r2SCAN+U predicts that Al2NiO4 in Imma, orthorhombic has a largest site-resolved magnetic moment of 1.67 μ_B, a magnetisation μ_0M of 0.00 T and a magnetic energy difference ΔE = E_other − E_FM (lowest-energy other order) of -7 meV per magnetic atom.